Computed values

compound  symmetry  functional  result
HfZrTiGeO8  P2  PBEsol  mass per unit volume 5.753 g/cm^3; mean nearest-neighbor separation 1.928 Å; unit-cell parameter a 5.433 Å; lattice constant b 5.452 Å; cell parameter along the c axis 5.715 Å; β angle of the conventional unit cell 117.9 deg
TaNb3P4  Pmm2, orthorhombic  revTPSS  theoretical electronic band gap 0.0 eV
In3GaO6  R3, rhombohedral  PBEsol  mass per unit volume 7.092 g/cm^3; mean nearest-neighbor separation 2.050 Å; unit-cell parameter a 5.393 Å; cell parameter along the c axis 14.23 Å; In–neighbour distance averaged over the 6 closest atoms 2.193 Å; Ga–neighbour distance averaged over the 6 closest atoms 2.027 Å
Sn2Si3C2Ge3  P1, triclinic  r²SCAN  unit-cell parameter a 3.729 Å; lattice constant b 5.351 Å; cell parameter along the c axis 9.920 Å